When vacant O site in amorphous In–Ga oxide (In:Ga = 1:2) (simulation cell of 180 atoms, sample ID 8) is calculated with HISS + transition-state theory with r2SCAN prefactors (remark: a learned potential made the glass; not checked against measurements; corrected for the glass's own relaxation; a lower path may be missing), the Ea(D) of the defect (q = +2, 100–400 °C) is 2.14 eV and the log₁₀(D₀ / cm² s⁻¹) for charge state +2, 100–400 °C is -0.8.
When H2O adsorbed on germanium (100)-(2×1) terminated with one Cl per dimer atom (0.78 intact molecules per nm²) is calculated with r2SCAN+rVV10, the net Bader charge of the adsorbate is -0.02 e and the E_vac(after adsorption) − E_vac(before adsorption) is -0.19 eV.
When a Ga atom (with a share of the trapped electrons; neighbours O at 1.88, 1.88, 1.90, 2.07 and 2.09 Å; nearest metal In at 2.93 Å; 2.24 Å from the defect) at an O vacancy (charge 0; the missing O was bonded to 3 In and 1 Ga; nearest metals In at 1.7 Å, In at 2.2 Å, Ga at 2.2 Å, In at 2.3 Å and Ga at 3.5 Å) in am-InGaZnO4 is calculated with LAK ΔSCF on r2SCAN geometries (remark: not checked against measurements; a learned potential made the glass; it may ionize in a larger cell), the Ga 2p BE shift vs. mean Ga BE of the defect-free film is -0.36 eV.
When the band of the free N-H stretch of weakly hydrogen-bonded NH2 bonded to Al and N (one mode per cell) at the reacting site after the step N2H4(g) → N2H3* + H* (at two bonded surface atoms (bare Al and bare N)) on clean AlN(10-10) (1.2 nm² supercell) is calculated with r2SCAN+rVV10 (remark: the product may have lower forms; rough for a hydrogen-bonded group), the anharmonic wavenumber ν̃_anh (Morse approximation) is 3267 cm^-1.